Calculated properties

compound & space group & case & theory & result & observed \\
\hline
cubic LiCu$_3$ & Pm-3m & (221)-oriented surface & r2SCAN & workfunction 3.85 eV & - \\
ScTaSi2O8 & I-4m2 & - & r²SCAN0 & cell volume per atom 10.2 Å³/atom & - \\
α-PbO2-type tin(IV) oxide & Pbcn & (110)-oriented surface, slab: large & the study of adsorption in HSE06 (starting from r²SCAN's structures) & adsorption energy E$_{ads}$ of OH calculated with the HSE06 hybrid functional 1.62 eV & - \\
monoclinic Ca$_{36}$N$_{11}$HTe$_{18}$ & C2 & - & HSEsol & calculated VBM–CBM gap 0.97 eV & - \\
garnet-type CGGG & - & - & PBEsol & bulk modulus B$_0$ 140 GPa & bulk modulus = 165 GPa (garnet, single crystal, from measured elastic constants, Brillouin scattering) \\
orthorhombic TlAsS$_3$ & Immm & - & HSE06 & calculated direct gap E$_g$^dir 2.01 eV & - \\
monoclinic CaNiGe$_2$O$_6$ & C2/c & - & r²SCAN+U & shear modulus of elasticity 55 GPa; Young's modulus E 143 GPa & - \\
tetragonal Ti$_4$Ge$_3$Sb$_5$ & P-42m & (201)-oriented surface & r2SCAN & workfunction 4.40 eV & - \\
hexagonal zirconium digermanide (ZrGe$_2$) & P6$_2$22 & (11-21)-oriented surface & r2SCAN & workfunction 3.93 eV & - \\
Ta4Co2C & Fd-3m & - & r2SCAN & E$_{form}$ -0.40 eV/atom & - \\
tetragonal SrBe$_2$N$_2$ & P4/mbm & - & r2SCAN & bulk modulus B$_0$ 112 GPa & - \\
Ni3AuN & P63/mmc & - & r2SCAN & cell volume per atom 11.1 Å³/atom & - \\